Relaxed structures from a DFT study of these cases:
- an O vacancy with added F near the interface of amorphous HfO2 on amorphous SiO2
- an O vacancy near the interface of amorphous HfO2 on amorphous SiO2

They can include metastable forms and reference structures, such as a clean host or a free molecule. Learned potentials proposed many of the starting structures, and made any amorphous part.

A periodic cell (FHf40O149Si35, charge +1), relaxed in r2SCAN:
225
Lattice="11 0 0 0 11 0 0 0 24.3671" pbc="T T T"
O 7.082 3.695 0.069
Hf 8.013 7.381 0.117
Si 8.035 2.373 0.154
Hf 3.295 10.793 0.182
O 0.736 8.77 0.547
O 1.185 3.282 0.558
O 7.055 1.254 0.868
Hf 4.296 7.633 0.853
O 9.337 2.798 1.063
Hf 10.585 4.647 1.119
O 6.212 8.069 1.164
O 1.637 0.287 1.261
O 8.708 5.84 1.443
O 8.996 8.711 1.397
Hf 10.818 10.434 1.428
Hf 7.266 10.108 1.462
O 3.984 0.921 1.828
O 3.461 9.313 1.831
O 8.995 0.145 2.028
Hf 2.226 2.122 2.057
O 0.641 5.882 2.274
O 3.437 6.737 2.449
O 4.152 3.397 2.492
Hf 5.65 1.974 2.666
O 0.156 1.377 2.914
O 7.376 3.019 2.937
O 5.84 10.826 2.899
O 0.187 9.12 3.01
Hf 9.239 1.899 3.114
O 9.809 4.143 3.205
Hf 7.894 4.98 3.158
Hf 1.62 7.625 3.23
O 7.529 9.156 3.305
O 1.502 3.463 3.395
Hf 9.315 8.286 3.424
Hf 3.728 10.473 3.467
Hf 4.015 5.111 3.635
O 5.978 5.523 3.577
O 2.552 1.025 3.898
Hf 0.382 4.979 4.331
O 8.329 6.66 4.302
O 8.183 0.618 4.39
O 10.911 7.092 4.427
O 2.766 8.777 4.437
O 5.38 1.714 4.606
O 2.196 5.985 4.574
Hf 6.674 10.138 4.841
Hf 1.133 1.981 4.989
O 10.007 2.353 5.163
O 4.684 10.21 5.197
O 3.918 3.898 5.291
O 9.279 9.077 5.337
O 7.616 4.416 5.408
O 6.158 8.203 5.437
O 4.496 6.313 5.539
O 0.294 0.177 5.7
Hf 6.564 6.246 5.658
O 1.309 3.875 5.806
O 10.175 5.28 6.035
Hf 9.214 0.334 6.097
Hf 4.142 8.398 6.109
Hf 4.493 2.223 6.325
Hf 9.856 7.296 6.257
Hf 9.041 3.626 6.543
O 2.466 1.635 6.596
Hf 2.803 5.164 6.551
O 7.311 10.649 6.706
O 8.048 6.776 7.048
O 0.507 8.075 7.114
O 8.409 1.828 7.174
O 2.799 9.727 7.335
Hf 0.853 10.111 7.251
O 4.904 0.582 7.532
O 3.236 7.017 7.469
O 5.958 2.892 7.6
O 9.834 10.334 7.806
O 3.465 3.695 7.919
O 1.285 5.526 7.937
O 5.104 8.78 7.87
O 0.066 3.028 8.001
O 5.859 5.757 8.081
Hf 6.791 0.976 8.229
Hf 1.891 2.244 8.474
O 8.837 4.251 8.478
O 0.938 0.464 8.744
Hf 1.701 7.421 8.748
Hf 4.05 10.35 8.941
Hf 7.822 6.04 8.964
Hf 10.877 4.645 9.149
O 9.863 6.551 9.087
Hf 5.136 4.016 9.25
Hf 4.904 7.37 9.28
O 3.369 1.289 9.535
O 3.195 8.505 9.645
O 0.457 8.941 9.611
O 6.123 10.451 9.575
O 8.472 1.109 9.666
O 6.928 7.623 9.746
Hf 10.143 10.811 9.782
O 3.839 5.778 9.924
O 5.999 2.208 10.075
O 1.449 3.534 10.245
O 6.905 4.622 10.19
O 1.097 6.223 10.381
Hf 8.022 2.909 10.557
O 9.101 9.26 10.683
Hf 10.423 7.62 10.812
O 9.899 3.728 10.866
Hf 7.066 9.323 10.947
O 4.002 3.65 11.062
O 10.847 0.931 11.239
O 5.106 8.318 11.276
O 3.979 10.603 11.297
Hf 4.25 1.677 11.419
Hf 2.628 5.113 11.461
O 8.87 6.512 11.588
Hf 0.356 2.698 11.802
Si 4.173 9.286 12.21
O 7.288 10.799 12.203
O 7.924 2.368 12.406
O 2.45 1.832 12.465
O 0.408 7.468 12.501
O 1.111 4.379 12.903
O 7.245 8.02 12.862
O 2.783 8.829 12.92
Si 7.041 1.153 13.036
O 5.483 1.565 12.95
O 3.521 5.964 13.036
Si 8.339 6.788 13.074
O 5.168 9.556 13.5
O 1.223 10.828 13.678
O 7.748 5.497 13.847
Si 1.773 1.331 13.867
O 0.466 2.306 13.919
Si 0.035 7.223 14.046
O 9.424 7.428 14.087
Si 6.249 8.519 14.1
Si 1.851 9.419 14.115
Si 4.361 5.979 14.405
Si 0.39 4.212 14.478
O 5.524 7.127 14.476
O 7.535 0.884 14.556
O 9.736 3.967 14.615
O 4.993 4.486 14.603
O 0.455 5.855 14.747
O 0.785 8.443 14.794
O 2.837 1.403 15.094
Si 8.396 4.72 15.134
O 7.242 9.274 15.143
O 2.764 9.829 15.386
Si 7.703 10.752 15.666
O 7.21 3.776 15.773
O 3.531 6.267 15.804
O 1.137 3.744 15.891
Si 5.596 3.768 15.925
O 5.051 2.247 16.162
F 4.917 8.942 16.247
O 8.797 5.77 16.31
O 9.181 10.832 16.317
Si 3.63 1.599 16.474
Si 3.537 9.545 16.694
O 0.307 1.332 16.783
O 6.727 0.156 16.894
Si 1.055 2.739 17.148
O 4.912 4.511 17.215
O 4.146 0.044 17.262
Si 4.16 5.947 17.274
Si 9.973 0.681 17.449
O 2.619 2.308 17.507
O 5.354 6.956 17.627
Si 8.913 5.981 17.899
O 2.809 8.79 17.856
O 9.127 1.92 18.114
Si 5.78 10.69 18.051
O 0.259 3.373 18.427
O 3.052 6.227 18.434
O 10.3 6.648 18.391
O 7.814 7.072 18.373
O 6.07 9.195 18.547
O 8.804 4.514 18.593
Si 6.341 7.581 18.709
O 10.396 10.689 18.655
Si 9.704 3.214 18.943
Si 2.695 7.692 19.07
O 5.778 0.61 19.338
O 1.235 7.747 19.664
Si 10.699 7.301 19.816
Si 9.771 10.245 20.085
O 8.208 10.701 20.117
O 6.02 7.12 20.223
O 3.713 8.247 20.2
O 9.852 8.638 20.182
Si 6.889 0.537 20.541
O 9.6 2.979 20.556
O 7.186 2.078 20.808
O 10.51 6.217 21.013
Si 4.759 7.479 21.183
O 10.595 10.976 21.267
Si 8.339 2.895 21.585
O 3.945 6.188 21.687
O 6.209 10.822 21.802
O 7.736 4.343 21.962
O 5.345 8.417 22.374
O 0.881 1.9 22.59
Si 10.63 6.593 22.602
O 0.978 7.55 22.595
Si 0.284 0.374 22.673
O 2.538 4.104 22.747
O 5.164 4.169 22.749
Si 3.838 5.095 22.898
O 1.596 10.318 22.899
O 8.59 2.101 22.994
Si 6.105 9.731 22.973
O 9.352 7.428 23.067
Si 6.662 4.622 23.161
Si 1.905 2.804 23.487
Si 1.512 8.732 23.527
O 10.755 5.349 23.647
O 6.725 6.155 23.578
O 7.494 9.39 23.733
O 3.116 8.679 23.817
O 10.365 0.098 23.939
O 3.052 1.795 24.031
O 5.246 10.355 24.205
O 3.852 5.934 24.267

A periodic cell (FHf40O149Si35, charge +1), relaxed in HSE06:
225
Lattice="11 0 0 0 11 0 0 0 24.3671" pbc="T T T"
O 7.037 3.676 0.059
Si 7.982 2.355 0.173
Hf 8.037 7.332 0.152
Hf 3.32 10.768 0.202
O 0.784 8.758 0.541
O 1.209 3.252 0.554
O 7.015 1.245 0.911
Hf 4.321 7.607 0.883
O 9.303 2.783 1.05
Hf 10.596 4.606 1.14
O 1.656 0.269 1.248
O 6.239 8.002 1.196
O 9.013 8.694 1.401
Hf 10.833 10.418 1.391
O 8.726 5.808 1.481
Hf 7.265 10.071 1.477
O 3.993 0.895 1.848
O 3.458 9.284 1.85
O 9.003 0.129 1.974
Hf 2.236 2.096 2.063
O 0.661 5.845 2.279
O 4.162 3.379 2.519
O 3.451 6.702 2.457
Hf 5.652 1.951 2.687
O 0.155 1.351 2.88
O 5.838 10.793 2.917
O 7.38 3.002 2.956
O 0.205 9.11 2.979
Hf 9.242 1.867 3.091
O 9.826 4.102 3.206
Hf 7.915 4.95 3.212
Hf 1.637 7.613 3.218
O 7.538 9.134 3.302
O 1.501 3.426 3.404
Hf 9.336 8.28 3.408
Hf 3.73 10.449 3.481
O 6 5.503 3.624
Hf 4.032 5.093 3.667
O 2.544 0.997 3.899
Hf 0.402 4.965 4.315
O 8.357 6.662 4.319
O 8.19 0.587 4.359
O 10.93 7.087 4.391
O 2.766 8.751 4.443
O 5.358 1.684 4.618
O 2.208 5.964 4.574
Hf 6.676 10.106 4.842
Hf 1.134 1.958 4.991
O 10.016 2.312 5.155
O 4.686 10.168 5.2
O 3.905 3.888 5.314
O 9.301 9.079 5.307
O 7.67 4.42 5.421
O 6.162 8.177 5.45
O 4.502 6.289 5.556
O 0.3 0.154 5.689
Hf 6.571 6.231 5.676
O 1.297 3.865 5.811
O 10.201 5.282 6.01
Hf 9.216 0.329 6.072
Hf 4.138 8.365 6.119
Hf 9.858 7.288 6.202
Hf 4.473 2.203 6.332
O 2.451 1.635 6.604
Hf 9.105 3.608 6.557
Hf 2.774 5.146 6.572
O 7.318 10.648 6.686
O 8.082 6.776 7.05
O 8.403 1.825 7.148
O 0.48 8.031 7.124
Hf 0.837 10.071 7.236
O 2.786 9.691 7.35
O 3.187 7.008 7.443
O 4.906 0.56 7.526
O 5.942 2.879 7.585
O 9.826 10.315 7.766
O 3.45 3.681 7.927
O 5.098 8.742 7.883
O 0.042 3.042 8.011
O 1.281 5.511 8.023
O 5.859 5.766 8.069
Hf 6.79 0.971 8.216
Hf 1.86 2.241 8.487
O 8.839 4.25 8.466
O 0.915 0.458 8.69
Hf 1.707 7.415 8.777
Hf 7.821 6.026 8.935
Hf 4.044 10.329 8.928
Hf 5.144 4.003 9.225
Hf 10.854 4.63 9.221
O 9.814 6.489 9.277
Hf 4.935 7.362 9.317
O 3.351 1.264 9.506
O 8.457 1.108 9.641
O 0.458 8.936 9.58
O 6.121 10.439 9.575
O 3.224 8.475 9.664
Hf 10.127 10.807 9.733
O 6.964 7.59 9.798
O 3.842 5.773 9.916
O 5.994 2.198 10.042
O 6.909 4.615 10.172
O 1.423 3.543 10.271
O 1.114 6.281 10.491
Hf 8.005 2.9 10.559
O 9.101 9.265 10.65
O 9.87 3.693 10.877
Hf 10.454 7.675 10.896
O 4.017 3.63 11.004
Hf 7.09 9.348 10.956
O 10.866 0.906 11.153
O 5.167 8.329 11.291
O 3.927 10.578 11.263
Hf 4.225 1.662 11.379
Hf 2.633 5.071 11.425
Hf 0.308 2.63 11.867
O 9.033 6.633 11.92
Si 4.223 9.301 12.193
O 7.354 10.856 12.174
O 2.415 1.875 12.376
O 7.881 2.411 12.42
O 0.389 7.918 12.6
O 5.459 1.552 12.903
Si 7.02 1.174 13.024
O 1.067 4.358 12.95
O 3.524 5.925 12.987
O 7.297 8.191 12.977
O 2.967 8.697 13.016
Si 8.438 7.05 13.33
O 5.235 9.726 13.424
Si 1.826 1.39 13.831
O 0.347 1.992 13.787
O 1.757 10.802 13.894
Si 0.081 7.581 14.133
Si 6.207 8.66 14.127
O 7.746 5.858 14.167
O 9.666 4.131 14.259
O 9.483 7.799 14.327
Si 2.253 9.359 14.309
Si 0.265 4.529 14.394
Si 4.342 6.062 14.355
O 5.391 7.318 14.452
O 7.472 0.916 14.566
O 5.073 4.629 14.601
O 0.426 6.11 14.644
O 2.812 1.918 14.981
O 1.033 8.569 14.987
Si 8.439 4.754 15.131
O 7.08 9.377 15.296
O 3.346 9.516 15.522
O 3.471 6.32 15.724
Si 7.723 10.838 15.701
O 7.239 3.829 15.75
O 0.746 3.867 15.792
Si 5.629 3.941 15.957
O 9.249 10.898 16.25
O 4.97 2.49 16.282
Si 3.44 2.018 16.447
O 9.182 5.43 16.396
O 0.364 1.424 16.867
O 6.873 0.251 17.034
Si 3.286 10.014 17.016
Si 0.91 2.962 17.106
O 3.293 0.577 17.197
O 5.077 4.856 17.202
Si 4.155 6.193 17.187
Si 10.044 0.667 17.448
O 2.514 2.963 17.37
O 5.21 7.383 17.531
F 4.882 9.805 17.541
Si 8.936 5.719 17.95
O 2.502 9.089 18.014
O 7.569 6.513 18.094
O 9.164 1.823 18.189
Si 6.323 10.373 18.21
O 3.014 6.436 18.314
O 0.158 3.479 18.451
O 10.147 6.598 18.524
O 6.978 8.974 18.545
Si 6.416 7.441 18.605
O 10.402 10.596 18.611
O 8.716 4.351 18.764
Si 9.685 3.109 19.046
Si 2.611 7.826 19.063
O 5.897 0.219 19.468
O 1.192 7.664 19.724
Si 10.655 7.254 19.9
O 5.956 7.053 20.098
Si 9.868 10.222 20.103
O 3.705 8.308 20.159
O 9.849 8.618 20.24
O 8.347 10.755 20.29
Si 6.969 0.495 20.671
O 9.628 2.84 20.65
O 7.156 2.072 20.774
O 10.49 6.179 21.095
Si 4.753 7.491 21.103
O 10.809 10.931 21.201
Si 8.316 2.837 21.613
O 3.935 6.229 21.668
O 7.77 4.303 21.974
O 6.307 10.904 21.989
O 5.409 8.448 22.241
Si 0.397 0.347 22.645
O 0.973 1.876 22.578
O 1.017 7.522 22.615
O 5.186 4.2 22.675
Si 10.662 6.579 22.666
O 2.579 4.103 22.761
Si 3.863 5.118 22.869
O 1.697 10.291 22.914
O 8.501 2.026 23.016
Si 6.135 9.684 23.008
Si 6.674 4.613 23.142
O 9.405 7.428 23.137
Si 1.963 2.792 23.497
O 6.77 6.142 23.548
Si 1.571 8.702 23.533
O 10.785 5.331 23.691
O 3.168 8.637 23.828
O 7.51 9.319 23.766
O 10.437 0.062 23.875
O 3.102 1.785 24.056
O 3.91 5.932 24.249
O 5.266 10.239 24.264

A periodic cell (FHf40O149Si35, net moment 1 μB), relaxed in HSE06:
225
Lattice="11 0 0 0 11 0 0 0 24.3671" pbc="T T T"
Hf 8.032 7.4 0.126
Si 8.06 2.409 0.24
O 7.054 3.686 0.153
Hf 3.364 10.755 0.253
O 1.179 3.295 0.575
O 0.893 8.643 0.56
O 7.102 1.255 0.922
Hf 4.381 7.552 0.902
O 9.353 2.851 1.142
Hf 10.614 4.675 1.141
O 6.267 8.131 1.187
O 1.612 0.254 1.299
O 9.07 8.74 1.349
Hf 10.851 10.292 1.265
O 8.741 5.884 1.493
Hf 7.338 10.131 1.459
O 3.564 9.306 1.828
O 9.135 0.166 1.946
O 4.016 0.894 1.884
Hf 2.253 2.114 2.072
O 0.68 5.898 2.284
O 4.227 3.38 2.505
O 3.467 6.72 2.488
Hf 5.695 1.966 2.708
O 5.898 10.815 2.902
O 0.259 1.569 2.994
O 7.428 3.001 2.988
O 0.216 9.108 2.957
Hf 9.31 1.9 3.115
O 9.856 4.165 3.232
Hf 7.919 4.968 3.207
Hf 1.651 7.624 3.221
O 7.599 9.157 3.261
O 1.681 3.562 3.409
Hf 9.364 8.272 3.395
Hf 3.761 10.471 3.49
O 5.987 5.487 3.607
Hf 3.992 5.056 3.666
O 2.591 1.027 3.925
O 8.237 0.581 4.336
Hf 0.424 5.003 4.327
O 8.354 6.671 4.315
O 10.936 7.106 4.405
O 2.777 8.794 4.424
O 5.378 1.698 4.626
O 2.214 6.015 4.61
Hf 6.721 10.092 4.823
Hf 1.149 1.995 4.976
O 10.015 2.333 5.181
O 4.732 10.171 5.187
O 3.912 3.897 5.333
O 9.294 9.072 5.287
O 7.667 4.431 5.411
O 6.175 8.175 5.411
O 4.506 6.298 5.566
O 0.305 0.179 5.669
Hf 6.562 6.228 5.658
O 1.294 3.884 5.816
O 10.199 5.301 6.016
Hf 9.223 0.361 6.073
Hf 4.142 8.371 6.103
Hf 9.835 7.296 6.216
Hf 4.466 2.198 6.337
O 2.449 1.64 6.609
Hf 9.099 3.627 6.559
Hf 2.777 5.156 6.59
O 7.328 10.657 6.667
O 8.053 6.772 7.049
O 8.387 1.841 7.145
O 0.474 8.041 7.117
Hf 0.848 10.084 7.203
O 2.796 9.711 7.299
O 3.171 7.019 7.444
O 4.91 0.551 7.508
O 5.929 2.875 7.588
O 9.828 10.307 7.737
O 3.438 3.678 7.933
O 5.094 8.734 7.861
O 0.021 3.042 7.998
O 1.27 5.498 8.022
O 5.834 5.743 8.081
Hf 6.783 0.971 8.214
Hf 1.839 2.239 8.482
O 8.823 4.253 8.46
O 0.905 0.447 8.672
Hf 1.668 7.402 8.777
Hf 7.791 6.012 8.942
Hf 4.038 10.323 8.908
Hf 5.128 3.988 9.231
Hf 10.826 4.617 9.226
O 9.796 6.487 9.229
Hf 4.896 7.345 9.291
O 3.34 1.257 9.468
O 8.435 1.096 9.637
O 3.183 8.481 9.622
O 0.421 8.924 9.582
O 6.102 10.431 9.562
Hf 10.105 10.775 9.714
O 6.927 7.582 9.778
O 3.798 5.769 9.919
O 5.974 2.18 10.036
O 6.897 4.59 10.181
O 1.389 3.523 10.269
O 1.065 6.252 10.476
Hf 7.971 2.864 10.6
O 9.051 9.252 10.63
O 9.836 3.662 10.875
Hf 10.393 7.655 10.871
O 3.99 3.613 10.985
Hf 7.042 9.329 10.965
O 10.832 0.883 11.12
O 5.107 8.3 11.233
O 3.891 10.557 11.211
Hf 4.178 1.64 11.357
Hf 2.587 5.041 11.412
Hf 0.277 2.59 11.885
O 8.956 6.601 11.86
Si 4.149 9.263 12.137
O 7.319 10.835 12.176
O 2.364 1.861 12.322
O 7.833 2.371 12.458
O 0.33 7.856 12.557
O 5.398 1.52 12.873
O 7.218 8.134 12.933
O 2.874 8.664 12.92
Si 6.952 1.133 13.048
O 0.992 4.327 12.967
O 3.449 5.852 12.993
Si 8.371 7.006 13.283
O 5.175 9.665 13.359
Si 1.85 1.393 13.822
O 0.324 1.867 13.758
O 2.005 10.825 13.981
O 7.693 5.802 14.112
Si 0.026 7.59 14.104
Si 6.117 8.587 14.096
O 9.639 4.131 14.325
O 9.419 7.761 14.267
Si 2.292 9.3 14.312
Si 0.234 4.554 14.425
Si 4.281 5.976 14.357
O 5.327 7.228 14.389
O 7.299 0.86 14.602
O 5.034 4.558 14.594
O 0.401 6.136 14.655
O 2.787 2.131 14.886
O 0.941 8.648 14.897
Si 8.374 4.752 15.146
O 7.003 9.279 15.252
O 3.42 9.16 15.456
O 3.421 6.217 15.73
O 7.198 3.793 15.75
O 0.747 3.88 15.799
Si 7.355 10.793 15.788
Si 5.581 3.896 15.97
O 4.885 2.481 16.326
Si 3.37 1.914 16.373
O 9.042 5.518 16.4
O 8.79 10.967 16.529
O 6.157 0.055 16.842
O 3.232 0.371 16.781
O 0.049 1.486 16.796
Si 3.574 9.802 16.935
Si 0.802 2.917 17.09
O 5.105 4.861 17.206
Si 4.137 6.167 17.184
O 2.384 2.712 17.389
Si 9.783 0.768 17.531
O 5.156 7.409 17.457
Si 8.867 5.886 17.95
O 2.576 9.005 17.933
O 7.609 6.847 18.115
O 9.031 1.975 18.323
O 0.094 3.546 18.42
O 3.038 6.376 18.353
Si 5.918 10.59 18.364
O 10.163 6.675 18.475
Si 6.287 7.562 18.609
O 10.307 10.711 18.638
O 6.517 9.146 18.744
O 8.662 4.534 18.807
Si 2.64 7.818 19.03
F 4.485 10.838 19.022
Si 9.63 3.276 19.08
O 6.802 0.626 19.182
O 1.214 7.672 19.694
Si 10.678 7.301 19.86
O 5.871 6.94 20.046
O 3.675 8.263 20.201
O 9.898 8.673 20.23
Si 10.046 10.277 20.17
Si 7.271 0.597 20.696
O 9.658 3.043 20.697
O 8.736 10.957 20.797
O 7.215 2.147 21.098
O 10.488 6.221 21.06
Si 4.74 7.442 21.102
O 0.253 10.83 21.095
O 6.306 10.741 21.648
Si 8.425 2.973 21.746
O 3.934 6.2 21.736
O 7.846 4.427 22.133
O 5.458 8.368 22.236
Si 0.569 0.281 22.602
O 1.049 1.838 22.619
Si 10.66 6.615 22.627
O 1.02 7.558 22.576
O 5.223 4.184 22.733
O 2.601 4.078 22.785
Si 3.884 5.087 22.917
Si 6.138 9.712 22.86
O 1.864 10.261 23.011
O 8.723 2.176 23.139
O 9.385 7.447 23.101
Si 6.679 4.637 23.248
Si 1.679 8.636 23.541
Si 1.969 2.803 23.553
O 10.796 5.389 23.683
O 6.694 6.157 23.712
O 7.48 9.396 23.73
O 10.51 10.905 23.729
O 3.258 8.523 23.852
O 5.22 10.417 23.997
O 3.081 1.835 24.218
O 3.916 5.854 24.326

A periodic cell (FHf40O149Si35, charge -1), relaxed in HSE06:
225
Lattice="11 0 0 0 11 0 0 0 24.3671" pbc="T T T"
Hf 8.033 7.389 0.115
Si 8.03 2.386 0.219
O 7.045 3.681 0.155
Hf 3.395 10.754 0.205
O 1.191 3.272 0.567
O 0.914 8.705 0.657
O 7.062 1.255 0.925
Hf 4.38 7.56 0.867
O 9.334 2.817 1.117
Hf 10.605 4.634 1.127
O 6.268 8.1 1.18
O 1.708 0.245 1.307
O 9.047 8.725 1.354
Hf 7.294 10.104 1.428
Hf 10.88 10.419 1.407
O 8.745 5.875 1.51
O 3.602 9.309 1.806
O 4.046 0.905 1.855
O 9.048 0.144 1.959
Hf 2.284 2.102 2.042
O 0.689 5.851 2.261
O 4.186 3.387 2.522
O 3.474 6.722 2.463
Hf 5.682 1.962 2.702
O 0.18 1.347 2.906
O 5.884 10.809 2.911
O 7.407 3.008 2.988
O 0.186 9.123 3.005
Hf 9.264 1.869 3.104
O 9.84 4.129 3.218
Hf 7.929 4.965 3.214
Hf 1.623 7.614 3.175
O 7.556 9.128 3.253
O 1.525 3.432 3.391
Hf 9.331 8.26 3.365
Hf 3.764 10.456 3.46
O 6.006 5.501 3.622
Hf 4.032 5.098 3.669
O 2.583 1.011 3.896
O 8.201 0.573 4.344
Hf 0.418 4.965 4.306
O 8.359 6.662 4.337
O 10.927 7.077 4.358
O 2.772 8.762 4.386
O 5.362 1.689 4.621
O 2.212 5.971 4.564
Hf 6.705 10.07 4.818
Hf 1.142 1.943 4.963
O 10.02 2.3 5.149
O 4.713 10.149 5.175
O 3.9 3.882 5.309
O 9.272 9.069 5.27
O 7.676 4.42 5.431
O 6.164 8.151 5.425
O 4.5 6.276 5.555
O 0.299 0.139 5.679
Hf 6.565 6.209 5.698
O 1.292 3.853 5.798
O 10.206 5.281 5.995
Hf 9.214 0.322 6.061
Hf 4.126 8.354 6.092
Hf 9.832 7.28 6.168
Hf 4.456 2.188 6.328
O 2.436 1.625 6.595
Hf 9.122 3.598 6.559
Hf 2.76 5.128 6.57
O 7.314 10.636 6.667
O 8.389 1.818 7.126
O 8.077 6.778 7.056
O 0.458 8.01 7.098
Hf 0.829 10.05 7.227
O 2.783 9.693 7.305
O 3.132 7.004 7.396
O 4.898 0.538 7.507
O 5.926 2.861 7.571
O 9.807 10.286 7.739
O 3.438 3.659 7.916
O 5.081 8.704 7.856
O 0.014 3.031 7.986
O 1.268 5.471 8.028
O 5.855 5.744 8.046
Hf 6.777 0.954 8.207
O 8.827 4.244 8.449
Hf 1.833 2.221 8.481
O 0.883 0.444 8.669
Hf 1.671 7.381 8.764
Hf 7.812 6.012 8.94
Hf 4.041 10.303 8.913
Hf 5.132 3.974 9.219
Hf 10.826 4.598 9.237
O 9.8 6.458 9.286
Hf 4.915 7.334 9.308
O 3.33 1.234 9.47
O 0.432 8.913 9.546
O 8.438 1.097 9.617
O 3.192 8.447 9.615
O 6.1 10.41 9.56
Hf 10.083 10.774 9.714
O 6.942 7.568 9.791
O 3.822 5.743 9.895
O 5.978 2.173 10.016
O 6.897 4.59 10.165
O 1.392 3.501 10.259
O 1.093 6.253 10.491
Hf 7.97 2.862 10.589
O 9.061 9.233 10.627
O 9.843 3.642 10.87
Hf 10.437 7.665 10.903
O 3.996 3.593 10.973
Hf 7.051 9.323 10.997
O 10.831 0.868 11.115
O 5.117 8.285 11.243
O 3.889 10.533 11.215
Hf 4.175 1.62 11.367
Hf 2.6 5.026 11.414
Hf 0.285 2.567 11.897
O 9.041 6.625 11.938
O 7.38 10.887 12.104
Si 4.188 9.262 12.169
O 2.37 1.847 12.334
O 7.833 2.41 12.449
O 0.384 7.973 12.568
O 5.426 1.507 12.851
Si 6.99 1.139 13.037
O 1.003 4.315 12.953
O 3.468 5.859 12.966
O 7.288 8.181 12.954
O 2.971 8.671 13.032
Si 8.449 7.074 13.348
O 5.278 9.708 13.313
O 0.324 1.84 13.755
Si 1.859 1.389 13.85
O 2.052 10.828 14.016
Si 0.116 7.659 14.12
Si 6.166 8.624 14.119
O 7.736 5.895 14.179
O 9.638 4.175 14.297
Si 4.304 6.013 14.335
O 5.345 7.267 14.333
O 9.508 7.844 14.308
Si 0.236 4.583 14.409
Si 2.427 9.337 14.44
O 7.386 0.839 14.558
O 5.059 4.597 14.568
O 0.44 6.163 14.59
O 2.764 2.181 14.896
O 1.075 8.63 14.967
Si 8.391 4.781 15.163
O 7.043 9.293 15.277
O 3.586 9.284 15.544
O 7.2 3.822 15.732
O 3.443 6.267 15.698
O 0.716 3.916 15.792
Si 7.4 10.828 15.816
Si 5.58 3.923 15.954
O 4.87 2.518 16.293
Si 3.35 1.963 16.394
O 9.078 5.498 16.43
O 8.885 10.963 16.481
O 6.251 0.169 16.831
O 3.149 0.45 16.829
O 0.081 1.52 16.814
Si 0.799 2.967 17.099
Si 3.721 9.92 17.082
O 5.095 4.886 17.181
Si 4.145 6.209 17.167
O 2.387 2.828 17.384
O 5.185 7.418 17.438
Si 9.816 0.771 17.525
O 2.598 9.039 17.913
Si 8.864 5.889 17.974
O 7.625 6.872 18.115
O 9.025 1.97 18.302
O 3.033 6.413 18.322
Si 5.616 10.533 18.275
O 0.066 3.578 18.424
O 10.175 6.657 18.491
Si 6.302 7.616 18.603
O 10.342 10.734 18.654
O 8.634 4.536 18.826
O 6.493 9.186 18.758
Si 2.644 7.865 19.001
O 6.566 0.62 19.114
Si 9.602 3.27 19.074
F 4.384 10.859 19.375
O 1.22 7.708 19.686
Si 10.693 7.316 19.858
O 5.883 6.947 20.033
O 3.666 8.253 20.205
O 9.881 8.668 20.226
Si 9.967 10.279 20.158
Si 7.125 0.578 20.571
O 9.629 3.013 20.69
O 8.6 10.924 20.665
O 7.167 2.131 21.017
O 10.534 6.228 21.063
Si 4.748 7.445 21.078
O 0.096 10.837 21.183
Si 8.366 2.92 21.704
O 3.952 6.191 21.717
O 6.27 10.778 21.691
O 7.817 4.385 22.118
O 5.45 8.358 22.245
O 1.022 1.845 22.618
Si 10.664 6.599 22.632
Si 0.506 0.297 22.654
O 1.004 7.561 22.66
O 2.585 4.085 22.77
O 5.203 4.167 22.751
Si 6.154 9.701 22.848
Si 3.875 5.089 22.898
O 1.812 10.275 23.03
O 8.652 2.126 23.108
O 9.378 7.416 23.092
Si 6.669 4.619 23.239
Si 1.969 2.799 23.528
Si 1.642 8.668 23.603
O 10.784 5.36 23.681
O 6.696 6.138 23.707
O 7.502 9.361 23.707
O 3.239 8.564 23.846
O 10.516 10.976 23.859
O 5.287 10.362 24.071
O 3.097 1.831 24.173
O 3.89 5.865 24.304
